Computed values

r²SCAN with HSE06's shift predicts that amorphous Al₀.₆₃Zr₀.₃Mg₀.₀₇O₁.₆₂ (remark: a learned potential made the glass) has a theoretical Tauc gap of 5.49 eV and a refractive index at 633 nm of 1.861.

a learned potential gives amorphous Te₀.₅₉As₀.₂₇Ge₀.₁₄ a density of 5.246 g/cm³, a number density of 29.89 atoms/nm³ and a mean coordination of 2.651.

r²SCAN with HSE06's shift predicts that amorphous Se₀.₅₈Ge₀.₂₂As₀.₂ (remark: a learned potential made the glass) has a refractive index at 1550 nm of 2.616.

r2SCAN meta-GGA gives amorphous Se₀.₇₄Ge₀.₁₇Te₀.₀₉ (remark: a learned potential made the glass) a static dielectric constant of 9.85.

r2SCAN meta-GGA gives amorphous Hf₀.₇₄Al₀.₁₉Si₀.₀₇O₁.₉₁ (remark: a learned potential made the glass) a static dielectric constant of 16.0.

r2SCAN meta-GGA predicts that amorphous Fe₀.₇₁B₀.₂₁Ta₀.₀₈ (remark: a learned potential made the glass) has a density of 8.534 g/cm³, a mean coordination of 12.2, a mean bond length of 2.503 Å and a formation energy of 0.00950 eV/atom.

r2SCAN meta-GGA predicts that amorphous Se₀.₆Ge₀.₂Sb₀.₁₅S₀.₀₅ (remark: a learned potential made the glass) has a static dielectric constant of 12.6.

r²SCAN with HSE06's shift gives amorphous Sb₀.₄₂Se₀.₃₄Ge₀.₂₄ (remark: a learned potential made the glass) a refractive index at 1550 nm of 4.420.

r²SCAN with HSE06's shift gives amorphous Hf41Zr31La18Sc10 oxide (remark: a learned potential made the glass) a theoretical Tauc gap of 5.26 eV and a refractive index at 633 nm of 2.125.

r2SCAN meta-GGA predicts that amorphous Fe₀.₃₃Co₀.₂₉B₀.₁₉Nb₀.₁₉ (remark: a learned potential made the glass) has a density of 8.004 g/cm³, a mean coordination of 12.1, a mean bond length of 2.533 Å and a formation energy of -0.0175 eV/atom.

r²SCAN with HSE06's shift gives amorphous Te₀.₆₈In₀.₁₈Sn₀.₁₄ (remark: a learned potential made the glass) a refractive index at 1550 nm of 4.390.

r²SCAN+rVV10 gives amorphous Te₀.₅₂Si₀.₃₆Ge₀.₀₆Sb₀.₀₆ (remark: a learned potential made the glass) a density of 4.483 g/cm³, a Young's modulus of 24.4 GPa, a mean coordination of 2.90, a mean bond length of 2.553 Å and a formation energy of 0.0522 eV/atom.

a learned potential gives amorphous Ge22Si11S44.9Te22.1 a density of 3.247 g/cm³, a number density of 31.71 atoms/nm³ and a mean coordination of 2.678.

r²SCAN+rVV10 gives amorphous silicon-carbon (87 at.% Si and 13 at.% C, density 2.356 g/cm³) (remark: a learned potential made the glass) a Young's modulus of 126 GPa, a mean bond length of 2.263 Å, a formation energy of 0.286 eV/atom and a pressure of -2.5 GPa.

HSE06 hybrid DFT predicts that amorphous Te₀.₄₅₄Se₀.₂₅₆As₀.₁₈Si₀.₁₁ (remark: a learned potential made the glass) has a theoretical gap without tail states of 1.64 eV.

r²SCAN+rVV10 predicts that amorphous Ti₀.₅₆Ta₀.₄₄O₂.₂₂ (remark: a learned potential made the glass) has a density of 5.901 g/cm³, a Young's modulus of 109 GPa, a mean coordination of the cations of 5.69, a mean bond length of 1.955 Å and a formation energy of -3.16 eV/atom.

r²SCAN+rVV10 predicts that amorphous In₀.₃₃Ga₀.₂₆Sn₀.₂₂Zn₀.₁₉O₁.₅₂ (remark: a learned potential made the glass) has a density of 6.216 g/cm³, a Young's modulus of 108 GPa, a mean coordination of the cations of 5.18, a mean bond length of 2.050 Å and a formation energy of -1.79 eV/atom.

r2SCAN meta-GGA predicts that amorphous Ge40Se38Te22 (remark: a learned potential made the glass) has a static dielectric constant of 18.4.

r²SCAN+rVV10 predicts that amorphous Nb40Si32Ti28 oxide (remark: a learned potential made the glass) has a density of 3.492 g/cm³, a Young's modulus of 77.0 GPa, a mean coordination of the cations of 4.96, a mean bond length of 1.849 Å and a formation energy of -2.98 eV/atom.

r2SCAN meta-GGA gives amorphous Hf₀.₇₇Y₀.₂₃Ox (remark: a learned potential made the glass) a static dielectric constant of 18.5.

r2SCAN meta-GGA gives amorphous Al₀.₇₃B₀.₂₂Si₀.₀₅O₁.₅₃ (remark: a learned potential made the glass) a static dielectric constant of 7.44.

r²SCAN+rVV10 predicts that amorphous silicon-carbon (91 at.% Si and 9 at.% C, density 2.458 g/cm³) (remark: a learned potential made the glass) has a Young's modulus of 132 GPa, a mean bond length of 2.277 Å, a formation energy of 0.274 eV/atom and a pressure of 0.68 GPa.

r2SCAN meta-GGA predicts that amorphous Si77Y23 oxynitride with 34% N (remark: a learned potential made the glass) has a static dielectric constant of 9.47.

r²SCAN+rVV10 gives amorphous La₀.₃₁Hf₀.₂₈Al₀.₂₇Ti₀.₁₄O₁.₇₁ (remark: a learned potential made the glass) a density of 6.125 g/cm³, a Young's modulus of 104 GPa, a mean coordination of the cations of 5.87, a mean bond length of 2.168 Å and a formation energy of -3.58 eV/atom.